compound; system; method; remark; isotropic ¹³C hyperfine coupling a [MHz]; axial ¹³C hyperfine coupling b (A∥ = a + 2b) [MHz]
3C-SiC; Pt substituting for Si (PtSi), 3C polytype, charge +1, spin 1/2, about C1 symmetry, nucleus: C with 3 Si at 1.86 to 1.89 Å and 1 Pt at 2.03 Å, 2.03 Å from the atom with the most spin; r²SCAN on HSE06 geometries; in a test radical the isotropic part was over 25% off the all-electron value; 41.4; 22.4